Crystal	Symmetry	Case	Method	Remark	Result
amorphous Ga$_2$O$_3$	-	Ga atom (bonded to 5 O at 1.88 to 2.25 Å), pristine, quenched model 8	HSE06 on r²SCAN geometries	such values missed their lab check; a learned potential made the glass	quadrupole interaction constant C_Q of the ⁷¹Ga nucleus 23.2 MHz
2H-MoSe$_2$ (P63/mmc) substitutionally doped with bromine to 6.7×10²⁰ cm⁻³ (2.08% of the selenium sites)	-	neutral dopants periodically arranged in the layered bulk, cell fixed to the undoped r2SCAN+rVV10 one, spin-orbit interaction omitted	r²SCAN on r²SCAN+rVV10 geometries	the same calculation in HSE06 missed its lab check	theoretical band-gap change ΔE$_g$ for jellium electron doping of the pure host to the same carrier concentration -0.002 eV
barrier-top configuration for F diffusion into stepped Ir(211)	-	F loading 9.6 atoms/nm² (7 per cell), one atom—the most weakly bound—between its preferred sites ≤ 2.15 Å and 2.15–4.3 Å deep, rest of the layer on the surface	rev-vdW-DF2	the saddle leads to a state with a displaced host atom	height of the fluorine atom over the uppermost atoms of the pristine surface -3.27 Å; nearest-neighbor F–Ir distance 2.06 Å; distance between F and its nearest F neighbour in the adsorbed layer 4.92 Å; partial charge on F from Bader analysis -0.63 e
β-silicon nitride	#176	point defect Cd$_{Si}$, defect charge of -2	DFT-PBEsol	its small supercell probably lowers the symmetry	Cd–N distance to the 2 nearest N neighbors 2.06 Å; Cd–N bond-stretching force constant (2 nearest N neighbours) 12.0 eV/Å²; Cd–N distance (3rd to 4th nearest N atoms) 2.09 Å; radial force constant per pair for the 3rd to 4th shortest Cd–N distances 10.5 eV/Å²
anatase TiO2 with 1 Mg for Ti and 2 Sb for Ti in 16 formula units	-	lowest arrangement found, stress-free, space group C2, the ideal anatase cell's axes a ≤ b	r²SCAN+rVV10	not checked against measurements	unit cell parameter a 3.799 Å; unit cell parameter b 3.799 Å; c 9.622 Å; unit-cell volume per formula unit (V/Z) 34.72 Å3
reaction MoH2Cp2* → MoHCp2* + H* on Mo(111)	-	-	rev-vdW-DF2	this method missed its lab check; it probably has a faster way to split; the top lies below the separated reactants or products	apparent activation energy relative to the gas-phase reactant -5.23 eV
Si–O bond cleavage by aqueous HF$_2$⁻ in the low-k organosilicate cluster model Si(CH$_3$)F$_2$-OSiH$_3$	-	plus 3 explicit H2O, etchant conc. 1 M, proceeding associatively	DLPNO-CCSD(T)/CBS//B3LYP-D4 plus ωB97M-V/SMD solvation	this method missed its lab check; the change with temperature is unreliable; the vibrations don't confirm a saddle	log10 of the reaction rate per bond in 1/s from the Eyring equation at 80 °C with 1 M etchant 3.5
Al(C$_2$H$_5$)$_2$* → Al(C$_2$H$_5$)* + C$_2$H$_5$* on Al-terminated NiAl(100)	-	-	rev-vdW-DF2	this method missed its lab check	activation barrier relative to the adsorbed reactant 0.10 eV
ordered Ga$_{0.5}$Al$_{0.5}$Sb	#115	point defect H$_{i}$, ordered phase of the alloy	r²SCAN+rVV10	-	Bader charge of the H atom in charge state +1 -0.38 e; Bader charge of the H atom in charge state -1 -0.83 e
the second transition state in the aqueous cleavage of the Si-Si bond of Si(OH)3-Si(SiH3)3 (a cluster model of silicon) by HF	-	3 further explicit waters, etchant at 1 mol/L, associative path; at this point: Si-Si breaks	B3LYP-D4/C-PCM	-	Si–Si distance to the leaving group 3.082 Å; magnitude of the imaginary vibrational frequency 48 cm⁻¹
antiparallel bilayer of CdI2-type ZnCl2 on GaS sliding from AbbA BaC to AbbA CbA stacking	-	bottom-up stacking notation, uppercase anions, strained into a commensurate 1×1 cell	optB86b-vdW	not checked against measurements; this method probably binds layers somewhat too strongly	interlayer binding energy (in AbbA CbA stacking) 17.77 meV/Å²; sliding barrier out of AbbA CbA stacking 11.66 meV per unit cell; sliding barrier per area (out of AbbA CbA stacking) 1.055 meV/Å²; sliding barrier out of AbbA BaC stacking 11.00 meV per unit cell
monoclinic HfO$_2$(001) after amination, with bridge-bonded NH$_2$ at 3.8 nm⁻² and bridge-bonded OH at 3.8 nm⁻²	-	C atom (in C6H18HfN3; bonded to 3 H and N; one of 6 alike) of the adsorbed product of the step N-H* + Hf(NMe2)4 → N-Hf(NMe2)3* + HNMe2, areal coverage of 0.95 per square nanometer	PBEsol ΔSCF on r²SCAN+rVV10 geometries	not checked against measurements; the surface is metastable, as it has a lower form; the product may have lower forms	core-level C 1s binding-energy shift relative to C bonded to 3 H and N in gaseous Hf(NMe2)4, a mean over 8 such atoms -1.20 eV